When Sc4O4N (R-3m) is calculated with DFT-r2SCAN, the formation energy is -3.27 eV per atom.
When Nb40Rb2Sb11Se4I2 (Imm2) is calculated with r2SCAN+rVV10, the formation energy is -0.48 eV per atom.
When ZnPd7Ca2P3 (001) (I-4m2) is calculated with DFT-r2SCAN, the surface energy is 1.18 J/m².
When Rb3Ba10Cu2Nb15O50 (P2/m) is calculated with DFT-r2SCAN, the volume is 15.4 Å³ per atom.
When Sc2LiTe4 (Fd-3m) is calculated with r2SCAN+rVV10, the volume is 30.0 Å³ per atom.
When an interstitial H atom (H_i) in chalcopyrite zinc silicon diphosphide (I-42d) is calculated with r2SCAN, against HSE06's band edges, the defect's donor level, below the conduction-band bottom is 0.63 eV, the defect's acceptor level, above the valence-band top is 1.36 eV, the defect's deepest level, from the nearer band edge is 0.63 eV and the formation energy of interstitial H⁺ at the valence-band top is 0.74 eV.
When BaGeN2 (C2/c) is calculated with DFT-HSE06, the theoretical band gap is 2.68 eV.
When arsenolite (arsenic(III) oxide) is calculated with DFT-HSE06, the theoretical least direct gap is 5.47 eV. Experiment gives it a band gap of 4.0 eV (senarmontite type).
When AlPtSi (111) (Cmce) is calculated with DFT-r2SCAN, the work function is 4.52 eV.
We ran DFT-r2SCAN on AlAu (P4/nmm) (remark: with spin-orbit coupling) and found that its energy above competing phases is 36 meV/atom.
We ran DFT-r2SCAN on TaWB2 (C2/m) and found that its formation energy is -0.63 eV per atom.
We ran DFT-HSE06 on AgLu2LiTe4 (P-4) and found that its theoretical least direct gap is 1.34 eV.